Simulation summary

According to mBEEF, tetragonal CsNbTe4Tl2 [I-42m] has a harmonic average of the effective mass of holes over crystal directions of 0.609 m0.

At the DD-RSH-CAM level, monoclinic ordered Sc0.25Ga0.25Al0.5N [Cm] (under uniaxial strain of -3% in the [001] direction, other dimensions fixed) shows a calculated electronic band gap of 5.08 eV.

At the MACE-MPA-0+D3(BJ) (machine-learned potential) level, orthorhombic ordered Rb0.5K0.5Sr0.75Ca0.25P [Fmm2] shows a ΔH_f of -0.75 eV/atom.

At the PBEsol level, Sr3GeN3 [R-3] (remark: without LO-TO splitting) shows a highest optical phonon frequency at Γ of 579 cm-1.